Compound  Space group  Case  Method  Remark  Result
Hf2GaN  R-3m  Pb substituting for Hf, 1 in 14  r2SCAN  -  length of lattice vector a 3.241 Å; c-axis lattice parameter 20.87 Å; mean distance between the dopant and its 3 nearest neighbours 2.754 Å; volumetric strain based on volume per atom 2.933 %
Co3Al2B2  Cmmm  (100) surface, 7.3 Å film  PBEsol  -  density of states within about 0.2 eV of the Fermi energy 0.723 states/eV per atom; electron spin polarization in an energy window around EF -16.13 %; maximum local spin moment 1.124 μB
HfTi2NbN4  P4mm  As substituting for N (next to 1 Hf, 4 Nb and 1 Ti), 1 in 16  r2SCAN  doubtful  substitution energy E_sub 4.07 eV
ScZn2SbO6  R3  V(Sb)^{0}, simulation box of 40 atoms  evGW0@r2SCAN  -  calculated largest energy gap near the Fermi level 2.250 eV